First-principles data

| compound | symmetry | case | functional | remark | result |
|---|---|---|---|---|---|
| orthorhombic PtNa2Te2 | Cmc2_1 | I_Te (5-fold site), substitution level 1/12 | r2SCAN meta-GGA | - | ΔE_sub 0.66 eV |
| Y5Ir4In | P4/mmm | (110) surface, 7.1 Å film | rev-vdW-DF2 | doubtful | DOS within ~0.2 eV of E_F 0.550 states/eV per atom |
| tetragonal Ru3Nb | I4/mmm | Ir_Ru (site 2 of 2), substitution level 1/24 | SevenNet-l3i5 (machine-learned potential) | - | ΔE_sub -0.75 eV |
| tetragonal RuYSi | P4/nmm | Y_Ru[0], 24 atoms per supercell, pure elements as reference | GGA-PBEsol | - | defect formation energy 2.80 eV |
| orthorhombic AgAuLa2Mg4 | Amm2 | (1 1 0) face, film thickness 9.9 Å | HSE06 hybrid DFT | - | calculated electronic band gap 0.00 eV |
| monoclinic ordered Mg2SeI0.5Br1.5 | Cm | - | r²SCAN+D3(BJ) | doubtful | electron effective mass 0.42 m0 |
| orthorhombic AlIrRuMo5 | Pmm2 | Mo_Ru[0], 32 atoms per supercell, pure elements as reference | rev-vdW-DF2 | doubtful: it includes the strain energy of another functional's geometry | defect formation energy 0.01 eV |
| tetragonal Al3IrLa | I4mm | Zr_La, substitution level 1/5 | vdW-DF-C09 | doubtful: it includes the strain energy of another functional's geometry | ΔE_sub 1.09 eV |
| tetragonal Au2Nb3 | I4/mmm | Mn_Au, substitution level 1/10 | AM05 | - | DOS within ~0.4 eV of E_F 0.729 states/eV per atom; spin polarization ratio near the Fermi energy -7.78 %; net spin magnetic moment per cell 3.235 μB; largest single-site spin moment (m_max) 3.105 μB |
| hexagonal Pd3Pt3Mo | P6_3/m | - | vdW-DF-cx | doubtful: it includes the strain energy of another functional's geometry | ΔE_f -0.20 eV atom⁻¹ |
| Fe2Nb2O7 | C2/m | (110) surface, 10.0 Å film | PBEsol+DMFT | - | largest persistent d-electron local moment in the paramagnet 3.837 μB; maximum instantaneous local moment of a d shell 3.861 μB |
| IrNiSe4 | C2/m | neutral Ir vacancy, 36-atom cell | N12 | - | DOS within ~0.4 eV of E_F 0.498 states/eV per atom |